Formula; System; Functional; Remark; Oxygen-17 quadrupolar coupling C_Q [MHz]
amorphous InGaZnO4 generated with a cooling rate of 3 K/ps; "O atom (bonded to 3 In and 1 Zn; 3.42 Å from the defect) at an O vacancy holding one H (charge +1; as H on metal; the missing O was bonded to 2 In and 1 Ga; nearest metals Ga at 1.9 Å, In at 2.0 Å, In at 2.4 Å, Ga at 3.3 Å and Zn at 3.4 Å)"; HSE06 on r²SCAN geometries; "such values missed their lab check; a learned potential made the glass"; 2.79